Simulation summary

compound & case & method & remark & overall activation barrier including product desorption (maximum energy increase from any state to a subsequent one) [eV] \\
\hline
fluorinated wurtzite ZnO(10$\bar{1}$0) with 11.9 F/nm² & ligand transfer F* + GeCl4 → Cl* + GeFCl3, which hands Cl to a top Zn atom (originally bonded to 4 F and 1 O), 1.34 nm² cell & r²SCAN+rVV10 & this method missed its lab check on barriers; a more strongly bound state lies off this path; the surface is metastable, as it has a lower form & 0.51 \\